At the r2SCAN level, La3Ag4Si4 (Immm) shows a resistivity times mean free path along worst axis of 61.7 ×10⁻¹⁶ Ω m².

At the r2SCAN level, HfZrSnC (P-3m1) shows a resistivity times mean free path along worst axis of 25.8 ×10⁻¹⁶ Ω m².

At the r2SCAN level, Sc4CCl5 (C2/m) shows a resistivity times mean free path along worst axis of 207 ×10⁻¹⁶ Ω m².

According to r2SCAN, CaEu2NbO6 (P2_1/c, No. 14) has a resistivity times mean free path along worst axis of 698 ×10⁻¹⁶ Ω m².

At the r2SCAN level, SmMn6Ge6 (P6/mmm, No. 191) shows a resistivity times mean free path along worst axis of 83.9 ×10⁻¹⁶ Ω m².

According to r2SCAN, La2PdGa7 (P-4m2, No. 115) has a resistivity times mean free path along worst axis of 40.4 ×10⁻¹⁶ Ω m².

At the r2SCAN level, La3Y2Au3 (Immm, No. 71) shows a resistivity times mean free path along worst axis of 36.9 ×10⁻¹⁶ Ω m².

At the r2SCAN level, Zr4Co2AsP (Pm) shows a resistivity times mean free path along worst axis of 31.0 ×10⁻¹⁶ Ω m².